[DFT (r2SCAN)] Hf2SnS5Se, neutral Hf vacancy (next to 6 S) in a sheet, supercell size: 27 atoms (remark: doubtful): electron affinity (EA) = 5.1 eV
[DFT-PBEsol] Ag4Cu3(100) surface (I4mm), 4.2 Å slab (remark: doubtful): work function Φ = 4.3 eV
[DFT (r2SCAN)] InCu5Ga2 (I4/mmm): volume = 14 A^3/atom
[r2SCAN+rVV10] ordered ZrI2.5Cl0.5 (Amm2), Te substituting for I (site 2 of 3), doped with 5% tellurium (remark: doubtful): net spin magnetic moment per cell = 0.000 Bohr magnetons, maximum local spin moment = 0.000 Bohr magnetons
[DFT (LDA)] Ge2SbPTe6 (Pm): near-Fermi-level density of states (DOS, window half-width ≈ 0.4 eV) = 0.489 states/eV per atom
[rVV10] CaFAt (P4/nmm), nanosheet, 3 ML: electron affinity (EA) = 3.0 eV
[vdW-DF-C09] Ba2SiS4 (P21/m), neutral Si vacancy, 28-atom cell, from the pure elements (remark: doubtful: it includes the strain energy of another functional's geometry): E_f = 4.7 eV
[r2SCAN+SOC] TaAlB (C2/c), Ga substituting for B, 1 in 10 (remark: doubtful: it includes the strain energy of another functional's geometry): ΔE_sub = 2.8 eV